Calculated properties

Within r²SCAN+rVV10, SrLa2Te4 in I-42d is found to have an energy spacing of the two uppermost valence bands of 0.00 eV.
Within r2SCAN, Fe5Ge in Cmmm is found to have a calculated VBM–CBM gap of 0.00 eV.